| Formula | Space group | System | Theory | Result |
|---|---|---|---|---|
| YCa<sub>2</sub>F<sub>7</sub> | C2/c, No. 15 | - | DFT-r2SCAN | computed bandgap energy 8.02 eV |
| Ni<sub>3</sub>Li<sub>2</sub>F<sub>12</sub> | Cmm2, No. 35 | element: Li, temperature: 600, vacancies: 2 | PET-OMat, by classical dynamics | E<sub>a</sub> for Li diffusion (2% Li-site vacancies, uMLIP-MD) 0.26 eV |